Calculated properties

r2SCAN meta-GGA gives trigonal CaZn2Sb2 (calcium zinc antimonide) (P-3m1) (+2% (0001) biaxial strain) a strain along the (0001) plane normal of -1.361 %.
GGA-PBEsol predicts that hcp Mg (+1.5% (0001) biaxial strain) has a strain along the (0001) plane normal of -0.673 %.
GGA-PBEsol gives wurtzite ZnO (P63mc) (+0.75% biaxial strain in the (0001) plane) a strain along the (0001) plane normal of -0.781 %.
GGA-PBEsol predicts that shandite Sn2Ni3S2 (+1.5% (0001) biaxial strain) has a strain along the (0001) plane normal of -0.941 %.
GGA-PBEsol predicts that rhombohedral MgGeN2 (R-3m) (-1.5% (0001) biaxial strain) has a strain along the (0001) plane normal of 0.375 %.
GGA-PBEsol gives wurtzite GaN (P63mc) (-1.5% (0001) biaxial strain) (remark: doubtful) a strain along the (0001) plane normal of 0.767 %.
GGA-PBEsol gives rhombohedral ZnGeN2 (R-3m) (-3.6% (0001) biaxial strain) a strain along the (0001) plane normal of 1.640 %.
GGA-PBEsol predicts that wurtzite GeC (-1% (0001) biaxial strain) has a strain along the (0001) plane normal of 0.244 %.